Σ33 (118)[1-10] symmetric tilt grain boundary in fcc Cu
functional: r2SCAN
remark: may include another fault beside the boundary; a lower structure may exist; may depend on the cell's size
nearest-neighbour Cu–Cu spacing (minimum): 2.38 angstrom